{"compound": "triclinic SnSiGeO6", "space_group": "P1", "method": "DFT-PBE", "bulk modulus B [GPa]": 30}
{"compound": "hexagonal BeZrB", "space_group": "P-6m2", "system": "(11-20) facet, 8.5 Å thick film", "method": "DFT (LDA)", "work function Φ [eV]": 3.97}
{"compound": "BaPd2PSb", "space_group": "P4mm", "method": "DFT-PBEsol", "cell volume per atom [Å³ per atom]": 22.6}
{"compound": "tetragonal TaTiMo10", "space_group": "I4/mmm", "method": "WC", "N(E) within ~0.4 eV of EF [states/eV per atom]": 0.583}
{"compound": "Mo3SSe3Te2", "system": "sheet", "method": "DFT-PBEsol", "cell length a [angstrom]": 3.324, "lattice parameter b [angstrom]": 17.19, "out-of-plane distance between the outermost atoms [angstrom]": 3.691}
{"compound": "D019 MoCo3", "space_group": "P6_3/mmc", "system": "(0001) facet, 6.1 Å thick film", "method": "DFT-PBE", "average nearest-neighbour interatomic distance [angstrom]": 2.475, "extent of the slab's atomic coordinates along the surface normal [angstrom]": 4.015, "shortest nearest-neighbor distance [angstrom]": 2.469}
{"compound": "stishovite (silica)", "space_group": "P4_2/mnm", "system": "(110) facet, 5.9 Å thick film", "method": "rigid-ion Morse (force field)", "surface formation energy [J/m²]": 1.64, "observed": "SiO2 (amorphous): mean surface energy 0.259 J/m² (296 K, surface in air, HF solution calorimetry)"}
{"compound": "ErYFe4", "space_group": "F-43m", "method": "DFT-PBE", "N(E) within ~0.4 eV of EF [states/eV per atom]": 1.637, "spin polarisation of the electronic states near the Fermi level [%]": -50.10, "maximum atom-resolved spin moment [μ_B]": 2.451}
{"compound": "rhombohedral ordered In0.6Ga0.4P0.6As0.4", "space_group": "R3m", "system": "(11-20) facet, 4.1 Å thick film", "method": "DFT-PBEsol", "computed lowest direct band-gap energy E_dir [eV]": 1.853}
{"compound": "Ni4GeSi", "space_group": "Pmn21", "system": "(100) surface, 5.6 Å film", "method": "PET-OMat-S (machine-learned potential)", "surface formation energy [J/m²]": 1.78}
{"compound": "orthorhombic TiNbB2", "space_group": "Amm2", "system": "neutral B interstitial (B_i), 28-site supercell", "method": "DFT (r2SCAN)", "N(E) within ~0.4 eV of EF [states/eV per atom]": 0.331}
{"compound": "orthorhombic La2Mn3AuSi4", "space_group": "C222", "system": "substitutional Zn on the Mn site (Zn_Mn) (site 3 of 3), substituted fraction x = 1/9", "method": "DFT (LDA)", "cell length a [angstrom]": 5.719, "lattice parameter b [angstrom]": 5.740, "c-axis length [angstrom]": 10.22, "average bond length at the dopant site (4 nearest neighbors) [angstrom]": 2.431, "lattice volume change on a per-atom basis [%]": 0.243}
{"compound": "Ti4N4SO", "space_group": "Cm", "method": "DFT-PBE", "formation enthalpy [eV atom⁻¹]": -1.55}
{"compound": "Ag2NiSn", "system": "slab model of the (100) surface, around 9 Å in thickness, indices relative to the ordered structure's axes, outermost Ni exchanged for Cu", "method": "DFT-PBE", "work function Φ [eV]": 4.58}
{"compound": "PbCl2", "space_group": "Fm-3m", "system": "(110) surface, 4.9 Å film", "method": "LDA (VWN)", "remark": "doubtful: it includes the strain energy of another functional's geometry", "surface formation energy [J/m²]": 0.21}
{"compound": "orthorhombic LaScAl2O6", "space_group": "Imm2", "system": "(100) facet, 5.3 Å thick film", "method": "DFT (r2SCAN)", "remark": "doubtful: the cells may differ in a second way, such as a distortion that only some of them made, so their differences needn't come from the stated change", "computed band gap [eV]": 3.69}